{"formula": "alpha-quartz SiO2", "sg": "P3221", "case": "Hf on Si's site next to interstitial H, charge -1, C1 symmetry, local vibrational mode: the 3rd highest of 4, in a phonon gap", "xc": "HSE06 at r2SCAN's lattice", "remark": "its lab check passed, but had no case like this", "harmonic wavenumber (72-site cell, one k-point) [cm-1]": 978}
{"formula": "low-density a-InGaZnO4 model with ρ = 5.24 g·cm⁻³", "case": "Ga atom (neighbours O at 1.84, 1.85, 1.89 and 2.03 Å; nearest metal In at 3.02 Å; 1.76 Å from the defect) at an O vacancy (charge +1; the missing O was bonded to 2 Ga and 1 Zn; nearest metals Ga at 1.8 Å, Ga at 1.8 Å, Zn at 2.2 Å, Ga at 3.2 Å and In at 3.4 Å)", "xc": "HSE06 on r2SCAN geometries", "remark": "not checked against measurements; a learned potential made the glass; this method's Ga and In couplings were 30 to 70% too small in two measured radicals; the isotropic part lacks core polarization; this form is never the stable one in HSE06", "isotropic ⁶⁹Ga hyperfine coupling [MHz]": 526, "principal ⁶⁹Ga hyperfine value (smallest in size) [MHz]": 497, "principal ⁶⁹Ga hyperfine value (middle in size) [MHz]": 499, "principal ⁶⁹Ga hyperfine value (largest in size) [MHz]": 583}